Computed values

Crystal & Symmetry & Case & Theory & Work function Φ [eV] \\
\hline
Ag26ZnF27 & Fm-3m & (100) surface & r2SCAN & 4.71 \\
PbZr3C(010) surface & Cmcm, #63 & - & r2SCAN & 4.32 \\
Ga2Mg3Sr(201) surface & C2/m, #12 & - & r2SCAN & 3.03 \\
MoBiO4(121) surface & Pnna, #52 & - & r2SCAN & 4.49 \\
Nb5C2(001) surface & C2/c, #15 & - & LDA & 3.79 \\
Ga2Ta4N(111) surface & Pbam, #55 & - & r2SCAN+rVV10 & 4.13 \\
HfZnAl & Cmmm & (010) surface & r2SCAN & 4.03 \\
Al4Mn(121) surface & I4/m, #87 & - & r2SCAN & 4.15 \\
InNb5C2(010) surface & Immm, #71 & - & r2SCAN & 3.55 \\
MgTiPt2 & Fm-3m & (331) surface & r2SCAN & 4.13 \\
Al18Ni9FeMn8(010) surface & C2/m, #12 & - & r2SCAN & 4.61 \\
PdCuZn3 & I4mm & (110) surface & r2SCAN & 4.73 \\
NaCl-type lutetium monosulfide(100) surface & - & - & r2SCAN+rVV10 & 2.43 \\
ReSr2N3(100) surface & C2/c, #15 & - & r2SCAN & 2.59 \\
Al3Hf4(21-31) surface & P6/mmm, #191 & - & r2SCAN & 3.97 \\
ZnZr2N(10-10) surface & P63/mmc, #194 & - & r2SCAN & 3.38 \\
SnVZr(110) surface & I4/mmm, #139 & - & r2SCAN & 4.05 \\
ZrTe4(110) surface & P4/mcc, #124 & - & r2SCAN & 4.59 \\
Os5TaHf4(215) surface & P4/mmm, #123 & - & r2SCAN & 3.77 \\
Tl6Sr5Na(100) surface & Immm, #71 & - & r2SCAN & 3.01 \\
HfTi2AlN & Cmcm & (130) surface & r2SCAN & 3.86 \\
Al3Ta2(001) surface & C2/m, #12 & - & r2SCAN & 4.57 \\
InAu3Ag3(12-30) surface & P63/m, #176 & - & r2SCAN & 4.57 \\
MoVTi3(21-1) surface & P21/m, #11 & - & r2SCAN & 4.37 \\
CaB2C4(100) surface & Amm2, #38 & - & r2SCAN+rVV10 & 2.67 \\
CuTa2(312) surface & I4/mcm, #140 & - & r2SCAN & 4.28 \\
LaScAu & P4/nmm & (001) surface & r2SCAN+rVV10 & 2.54 \\
Ga2CuTi(111) surface & P4/mmm, #123 & - & r2SCAN+rVV10 & 4.42 \\
Ru5CuAl6 & Immm & (011) surface & RPBE & 4.30 \\
Pd3P(110) surface & Pnma, #62 & - & r2SCAN & 5.00 \\
Zr2Sb(001) surface & I4/mmm, #139 & - & r2SCAN & 3.26 \\
NiLa3(001) surface & Pnma, #62 & - & r2SCAN & 2.94 \\